DFT results

formula  symmetry  theory  formation energy [eV atom⁻¹]
hafnium titanium gallium antimonide (Hf3Ti3GaSb2)  P-62m, #189  DFT-r2SCAN  -0.6
C6H12N2O6P2Zn2  P21/c, #14  r²SCAN+rVV10  -0.8
NiGe2  Fm-3m  DFT-r2SCAN  -0.1
CaPdZnSn2  I-4m2  DFT-r2SCAN  -0.5
magnesium iridium boride (Mg8Ir4B)  Fd-3m, #227  DFT-r2SCAN  -0.4
La4CuAl intermetallic  P21/m, #11  DFT-r2SCAN  -0.2
CsSnBr3  P4/mbm  r²SCAN+rVV10  -1.4
Pb4GeTeS4  R3m, #160  r²SCAN+rVV10  -0.5
potassium copper magnesium fluoride (K2Cu3MgF12)  R-3m, #166  DFT-r2SCAN  -2.4
C3H8S2  P21/c  r²SCAN+rVV10  -0.1
KRhSeS  R3m  DFT-r2SCAN  -0.9
CeCu2Al3 intermetallic  P6/mmm, #191  DFT-r2SCAN  -0.5
Sc4MgPd2Ag intermetallic  R-3m, #166  DFT-r2SCAN  -0.5
rubidium cerium gold selenide (RbCeAuSe3)  Cmcm, #63  r²SCAN+rVV10  -1.4
lithium bismuth hafnium sulfide (LiBiHfS4)  Imma, #74  DFT-r2SCAN  -1.3
cesium uranium plutonium sulfide (Cs4U3PuS8)  R-3m, #166  r²SCAN+rVV10  -1.8
HfNi9Al2 intermetallic  P4/mmm, #123  DFT-r2SCAN  -0.4
Ba2CaPo3  P-3m1  r²SCAN+rVV10  -1.8
ZnReF6  R-3  DFT-r2SCAN  -2.4
Ca6Al2N  I4/mmm  DFT-r2SCAN  -0.4
indium aluminum telluride (InAlTe3)  P21/c, #14  r²SCAN+rVV10  -0.4
Cu3Au12In  P4/mmm  DFT-r2SCAN  0.0
Cu2PdSi  I-4m2  DFT-r2SCAN  -0.2
scandium cobalt copper silicide (ScCoCuSi2)  I-4m2, #119  DFT-r2SCAN  -0.6
Sr2AuIn intermetallic  P21/m, #11  DFT-r2SCAN  -0.6
BiSe2Br4  P-1, #2  r²SCAN+rVV10  -0.5
magnesium platinum silicide (Mg2PtSi2)  P4/mbm, #127  DFT-r2SCAN  -0.5
Tl2SeBr2Cl4  I4/mmm  r²SCAN+rVV10  -0.8
Li8As2Po  Immm, #71  DFT-r2SCAN  -0.8
Li14Cr2N8H  P-3  DFT-r2SCAN  -0.7
barium copper phosphide (BaCuP)  P-6m2, #187  DFT-r2SCAN  -0.9
sodium americium fluoride (Na3AmF6)  P21/c, #14  DFT-r2SCAN  -3.3